DFT results

- InGaZnO₄ in a low-density amorphous state at 5.24 g/cm³, O atom (bonded to 2 Ga and 1 Zn; 3.61 Å from the defect) at an O vacancy (charge +2; the missing O was bonded to 1 In, 2 Ga and 1 Zn; nearest metals Ga at 1.9 Å, Ga at 2.0 Å, Zn at 2.1 Å, In at 2.5 Å and Zn at 3.7 Å): r²SCAN (remark: such values missed their lab check; a learned potential made the glass; includes a lasting rearrangement of the glass) ¹⁷O C_Q 3.99 MHz, asymmetry parameter of the nuclear quadrupole interaction 0.56
- OH-terminated amorphous SiO₂ (4.1 OH nm⁻²), bis(tert-butylimido)bis(dimethylamido)molybdenum adsorbed on a full inhibitor layer of bis(dimethylamino)dimethylsilane (bound by SiMe2(NMe2)2 + H* → SiC4H12N* + C2H7N; 2.1 per nm²), in-plane cell area 1.45 nm²: transition-state theory on r²SCAN+rVV10 (remark: not checked against measurements; one patch of a glass that a learned potential made; the slab has a lower form; with estimated vibrations) 150 °C rate constant for desorption as the intact molecule, as log10(k/s⁻¹) 11.6